Computed values

SnCu2TlF8 in P-1; r²SCAN+U; Sn 5s PDOS per atom integrated over occupied states 0.5; mean energy of the filled tin 5s states measured from the Fermi level -9.92 eV; Sn 5p PDOS per atom integrated over occupied states 0.7; mean energy of the filled tin 5p states measured from the Fermi level -7.49 eV; F 2p PDOS per atom integrated over occupied states 5.6; mean energy of the filled fluorine 2p states measured from the Fermi level -5.86 eV
ZnBa3Te2O9 in P-3m1; DFT-r2SCAN; minimum tellurium–oxygen bond distance d_min 1.97 Å; minimum zinc–oxygen bond distance d_min 2.14 Å; minimum barium–oxygen bond distance d_min 2.91 Å
Ir2ZnSi in Fm-3m; DFT-r2SCAN; reflectance trough wavelength 460 nm; R at the reflectance dip 43 %
PtCoSc2 in P4/mmm; DFT-r2SCAN; absolute value of the spin moment μ_S at the Sc site (SOC included) 0.18 μ_B; absolute value of the spin moment μ_S at the Co site (SOC included) 1.41 μ_B; net spin magnetic moment including spin–orbit interaction 0.64 μB per formula unit
GaAgHf in P-6m2; DFT-r2SCAN; lightness (L*) 76; CIE 1976 a* coordinate 4; b* 5; CIELAB chroma C* 7
NiRh2F12 in P-1; r²SCAN+U+rVV10 shifted to the HSE06 gap; calculated energy difference ΔE (absorption onset minus band gap) 0.00 eV; photon energy at which the direct absorption coefficient reaches 10 μm⁻¹ 2.01 eV; absorption coefficient at 589 nm from direct transitions 53 per μm; ideal solar cell efficiency η (thickness L = 0.5 μm, direct absorption) 15.6 %
Hf8Bi in I4/mmm; DFT-r2SCAN; absorptive part of the interband relative permittivity at 3 eV 14; absorptive part of the interband relative permittivity at 5 eV 9.3
KCoAsO4 in R-3; DFT-HSE06; calculated electronic band gap 3.84 eV
PbCaSr2Br8 in P2/m; r²SCAN+rVV10; electric field gradient V_zz at Sr -1.23 ×10²¹ V/m²; asymmetry parameter of the electric field gradient at Sr 0.98; size of the Sr NMR quadrupolar coupling C_Q 9.05 MHz; highest pure quadrupole resonance frequency of strontium 1.38 MHz; electric field gradient V_zz at Ca 0.62 ×10²¹ V/m²; asymmetry parameter of the electric field gradient at Ca 0.96
RuAgK2Br6 in R-3m; r²SCAN+rVV10; distance to the convex hull 46 meV/atom; E_coh 3.06 eV atom⁻¹; density 4.33 g/cc
ZnGa2S4 in P-42m; DFT-r2SCAN; effective mass of electrons in the (001) plane 0.24 m_0; electron effective mass along [001] 0.27 m_0
TaN in I4_1md; DFT-r2SCAN; size of the N NMR quadrupolar coupling C_Q 0.632 MHz; highest pure quadrupole resonance frequency of nitrogen 0.601 MHz
VNbMg2O6 in R3; r²SCAN+U; largest sphere-integrated spin magnetic moment 1.50 μ_B
Ta2Mg3O8 in C2/c; DFT-r2SCAN; C11 220 GPa; C12 92.9 GPa; C13 92.4 GPa; C22 136 GPa; C23 81.5 GPa; C33 137 GPa
YSc2PtGa3Ge2 in Amm2; DFT-r2SCAN; volume 18.3 A^3/atom
C8H24Cl4N2Pb in Cmc2_1; r²SCAN+rVV10; distance to the convex hull 46 meV/atom; E_coh 3.89 eV atom⁻¹; density 1.98 g/cc; DFT+SOC formation energy -0.408 eV atom⁻¹
PdLaBa2O6 in Fm-3m; DFT-r2SCAN; highest pure quadrupole resonance frequency of oxygen 1.65 MHz
Pt6RhRu2 in C2/m; DFT-r2SCAN; volume 14.7 A^3/atom
Ba5B4O10F2 in C2/c; r²SCAN shifted to the HSE06 gap; refractive index (589 nm, 24° from c) 1.70; n (λ = 589 nm, E at 30° to a) 1.72; refractive index for 589 nm light polarised parallel to the b-axis 1.72
UPbNa2Cl8 in P2/m; r²SCAN+U; [101] hole mass 0.36 m_0; m_h* along b 2.6 m_0
Ba6N3I2Cl in P-3m1; r²SCAN+rVV10 shifted to the HSE06 gap; long-wavelength limit of the optical refractive index n_∞ 2.26; high-frequency dielectric constant 5.10; real refractive index (589 nm) 2.45; static electronic birefringence 0.008; birefringence Δn at 589 nm 0.022; photon energy at which the direct absorption coefficient reaches 1 μm⁻¹ 2.42 eV
SrMgSn in P63/mmc; DFT-HSE06; calculated electronic band gap 0.00 eV
NpYLi2F8 in I-4; r²SCAN+U; μ_0M 0.31 T
V2CdO6 in C2/m; DFT-r2SCAN; effective hole mass 5° away from the [10−1] direction 3.3 m_0; m_h* along b 4.2 m_0; effective hole mass 24° away from the [101] direction 6.6 m_0